Formula	Space group	System	Theory	Remark	Result
H-covered 3C-SiC(001) 2×1 surface	-	reaction SiH3(g) + H* → SiH4(g) (abstraction by a radical) at a surface Si atom, 1.52 nm² cell	RPBE//r2SCAN+rVV10	not checked against measurements	adsorption energy prior to reaction, negative for binding 0.11 eV; reaction energy ΔE, separated reactants → separated products -0.34 eV; pre-desorption reaction energy, from separated reactants to adsorbed products -0.29 eV; energy cost of desorbing the gaseous product from the surface -0.05 eV
extra O atom at an interstitial site near the amorphous HfO2/amorphous InGa3Zn2O8 interface	-	5.9 Å into the amorphous InGa3Zn2O8 from interface 1, bonded to 1 Ga + 1 O + 1 Zn at charge 0, bonded to 3 Ga at charge -2	HISS	one site in one model; a metastable level in HSE06; includes a wider rearrangement of the stack; the defect moves or rebonds away from this site; not converged with the cell's size; its depth differs with its charge; the same calculation in HSE06 missed its lab check	ε(-1/-2) − E_VBM, a-InGa3Zn2O8 1.60 eV
the reaction SiHI* → SiI* + H* on Si-terminated HfSi(210) (axes b < c < a)	-	-	rev-vdW-DF2	not checked against measurements	ΔrE for separately adsorbed species 0.26 eV
clean GaN(10-10) surface	-	ordered monolayer of the thiol C11H25NS (R-SH → RS* + H*, R = 11-aminoundecyl, H* on a surface anion), 4.06 molecules per nm², 2 per cell	BEEF-vdW on rev-vdW-DF2 geometries	not checked against measurements	per-molecule reaction energy ΔEr (from the uncoated surface and gaseous reactant, ΔEr < 0 favorable) -3.20 eV
clean (-111) facet of m-ZrO2	-	etch step *ZrF + HF(g) → *ZrF-F + H (on 1 O), where F is shared with Zr (HF splitting its H-F bond; once the site has reacted with 1 HF), 1.33 nm² cell	rev-vdW-DF2//r2SCAN+rVV10	not checked against measurements	pre-reaction adsorption energy, negative for a bound state -1.08 eV; energy of the product relative to the separated reactants -1.28 eV
SiMe3(OH) adsorbed on bare monoclinic HfO2(-111)	-	coverage 0.76 per nm², reacted: split into SiC3H9O (on Hf) and H (on O), 1 O-H bond opened	r2SCAN+rVV10	not checked against measurements; other products may be lower	energy change on reactive adsorption of the gas-phase molecule (negative if exothermic) -2.26 eV
OsAl intermetallic	Pm-3m, No. 221	free-standing [100] NW (diameter 0.96 nm), 16 atoms per repeat, as Al8Os8	RPBE on rescaled r2SCAN geometries	this method missed its lab check on elements' work functions; partly reconstructed from the ideal cut	workfunction ϕ 4.10 eV
B3 AlP	-	substitutional Er impurity at the Al site (Er_Al)	DD-RSH-CAM	this charge state isn't settled	shortest Er–P separation, defect charge +2 2.71 Å; magnitude of the Er displacement from its lattice site for defect charge +2 0.88 Å; shortest Er–P separation, defect charge +1 2.64 Å; magnitude of the Er displacement from its lattice site for defect charge +1 0.52 Å; shortest Er–P separation, defect charge 0 2.60 Å; magnitude of the Er displacement from its lattice site for defect charge 0 0.13 Å
heavily doped GaAs (F-43m) with 3.12% substitution of As by P ([P] = 6.9×10²⁰ cm⁻³)	-	periodic array of neutral dopants, at the undoped r2SCAN lattice, no spin-orbit coupling	LAK on r2SCAN geometries	not checked against measurements	number of free carriers per dopant atom in the host bands 0.00
MFM capacitor at V = 0 (film: Pca21 Hf0.5Zr0.5O2 (111), both electrodes: Ru (0001))	-	6 cation planes thick, ordered alloy, hcp Ru strained to fit the film, abrupt single-domain model, polarization counted from cubic fluorite, with Ta in place of the metal of the electrode's first plane at its top interface, polarized toward the top interface	r2SCAN+rVV10	not checked against measurements; the film became distorted at an interface	ΔSBH_n (top interface, relative to unmodified) -0.82 eV
O-vacancy defect near the SiO2/Si0.25Ge0.75(001) interface, Si0.25Ge0.75 strain-free	-	3.1 Å into the amorphous SiO2 from interface 1, at a site bonded to 2 Si	HSE06	one site in one model; shallow levels aren't counted	charge state stable throughout the band gap of Si0.25Ge0.75 0.00 e
amorphous In-Ga-Zn-O (In:Ga:Zn = 1:3:6)	-	Zn atom (bonded to 5 O; 3.50 Å from the defect) at an O vacancy with one H 2.9 Å away (charge -1; as H on metal; the missing O was bonded to 1 Ga and 2 Zn; the metals nearest to the vacant site are Ga at 1.5 Å, Zn at 1.7 Å, Zn at 1.8 Å, Zn at 2.7 Å and Ga at 3.3 Å)	r2SCAN	such values missed their lab check; a learned potential made the glass; metals trap two of the electrons, and in HSE06 such forms are almost never as stable as charge +1; the sign means little, as η is near 1	⁶⁷Zn NMR quadrupolar coupling parameter C_Q 13.4 MHz; η (EFG) 0.94